Calculated properties

orthorhombic GdCo2B6 (Immm), (130) slab / r²SCAN / surface energy per unit area 2.12 J/m²
monoclinic ordered Ga0.75Al0.25N (Pm), (011) slab / r²SCAN / surface energy per unit area 2.01 J/m²
AgRh(SO4)2 (C2/m) / r²SCAN+rVV10 / total magnetic moment per atom 0.00 μB/atom
trigonal Ag2MnF6 (P-3), (10-10) slab / r²SCAN+U / surface energy per unit area 0.35 J/m²
beta-Ti3Au (Pm-3n), (100) surface / r²SCAN / E_vac − E_F 3.78 eV
half-Heusler ZrCoBi, (100) slab, nonmagnetic calculation / r²SCAN+rVV10 (remark: may be polar) / surface energy per unit area 2.13 J/m²
rhombohedral MgAl10O16 (R3m), (10-11) slab / r²SCAN+rVV10 (remark: may be polar) / surface energy per unit area 1.95 J/m²
Sb8Te3 (R-3m) / r²SCAN+D4 / V/N 31.8 Å^3/atom